Simulation summary

## RbCaI3 (Cmcm, No. 63)
r2SCAN shifted to the HSE06 gap+SOC results
real part of the refractive index for E ∥ a at 589 nm: 1.92
refractive index nb at 589 nm: 1.91
refractive index nc at 589 nm: 1.92

## CsZn4As3 (P4/mmm, No. 123)
r2SCAN shifted to the HSE06 gap results
n⊥c (λ = 589 nm): 3.80
refractive index nc at 589 nm: 3.54

## Mn3Ni2Si (Fd-3m, No. 227)
DFT-r2SCAN results
site-projected magnetic moment of Ni: 0.22 μB

## MgCoNiAl (F-43m)
DFT-r2SCAN results
interband part of Im ε(ω) at a photon energy of 0.5 eV: 40
interband part of Im ε(ω) at a photon energy of 0.75 eV: 24
interband part of Im ε(ω) at a photon energy of 1 eV: 23
interband part of Im ε(ω) at a photon energy of 1.25 eV: 29
interband part of Im ε(ω) at a photon energy of 1.5 eV: 28
interband part of Im ε(ω) at a photon energy of 2 eV: 16